{"formula": "V_O near the a-ZrO2/a-SiO2 interface", "case": "site in the amorphous SiO2 film, 1.4 Å off interface 2, bonds to 2 silicon and 1 zirconium", "xc": "r2SCAN", "remark": "one site in one model; a metastable level in HSE06; the same calculation in HSE06 missed its lab check", "ε(+2/+1) − E_VBM, a-ZrO2 [eV]": 3.32, "ε(+1/0) − E_VBM, a-ZrO2 [eV]": 2.38}
{"formula": "gas-phase dissociation Zr(GeH3)(NMe2)3⁺ → Zr(NMe2)3 + GeH3⁺", "xc": "ωB97M-V//ωB97X-D3(BJ)", "remark": "not checked against measurements", "E_diss at 0 K [eV]": 3.44}
{"formula": "HfSiO4", "sg": "I41/amd", "case": "Al on Si's site next to F on O's site, charge +1, spin 1/2, about C1 symmetry, nucleus: F with 1 Al at 1.73 Å and 2 Hf at 2.19 to 2.48 Å, part of the defect, 2.78 Å from the atom with the most spin", "xc": "PBEsol on HSE06 geometries", "atomic spin population (Voronoi partitioning) [electrons]": 0.002}
{"formula": "amorphous ternary oxide containing gallium and zinc in a mole ratio of 1 to 1", "case": "O atom (bonded to 2 Ga and 1 Zn; 2.94 Å from the defect) at an O vacancy with one H 2.4 Å away (charge -1; as H on metal; the missing O was bonded to 1 Ga and 2 Zn; the metals nearest to the vacant site are Ga at 1.4 Å, Zn at 1.6 Å, Zn at 1.7 Å, Ga at 3.3 Å and Ga at 3.4 Å)", "xc": "r2SCAN", "remark": "such values missed their lab check; a learned potential made the glass; metals trap two of the electrons; the sign means little, as η is near 1", "¹⁷O C_Q [MHz]": -3.88, "η (EFG)": 0.94}
{"formula": "silanol-terminated SiO2 (α-cristobalite, (101) face) with 4.9 single ≡Si–OH sites per nm²", "case": "C atom (in C4H11N2Sb; bonded to 3 H and N; C-N 1.47 Å; one of 2 alike) of the adsorbed product of the step O-Sb(NMe2)2* + H → O-Sb(NMe2)(NMeCH2)* + H2 (earlier: Sb(NMe2)3 binds at O-H and loses NMe2 as HNMe2), coverage 0.61 × 10¹⁴ cm⁻²", "xc": "r2SCAN on r2SCAN+rVV10 geometries", "remark": "the product may have lower forms; less sure, as electrons probably drifted into a level that the hole pulls down", "Bader charge of C with the core hole (hole charge included) [e]": -0.77, "increase in the adsorbate's Bader electron population with the core hole (an overestimate of the charge transfer)": 0.08}
{"formula": "amorphous ternary oxide containing indium and gallium in a mole ratio of 1 to 2", "case": "O atom (bonded to 2 In and 1 Ga at 1.80 to 2.20 Å), non-defective cell, melt-quench realization 7", "xc": "r2SCAN", "remark": "such values missed their lab check; a learned potential made the glass", "¹⁷O C_Q [MHz]": 5.39, "η (EFG)": 0.06}
{"formula": "clean Ge(001)-(2×1) surface", "case": "band of the rock of GeH3 bonded to Ge (2 modes per cell) at the reacting site after the step GeH4(g) → GeH3* + H* (at the two atoms of one dimer (bare Ge and bare Ge)), computational cell 2.6 nm² in area", "xc": "rev-vdW-DF2", "remark": "not checked against measurements; the product may have lower forms", "infrared band strength per cell for out-of-plane polarisation [km/mol]": 0.8}
{"formula": "shorted capacitor of tetragonal (P42/nmc) ZrO2 (100) between O-ended RuO2(100) electrodes", "case": "8 cation planes thick, clamped to the polar phase's lattice, pseudocubic indices, fourfold axis in the plane along the polar phase's long axis, rutile RuO2 strained to fit the film, single domain", "xc": "spin-polarized r2SCAN+rVV10 on geometries relaxed without spin", "remark": "the same calculation in HSE06 missed its lab check; an electrode reconstructed; an interface reacted; sensitive to spin", "mean of the top- and bottom-electrode barrier heights for electrons [eV]": 2.58, "hole Schottky barrier φ_p (top and bottom interface average) [eV]": 2.01}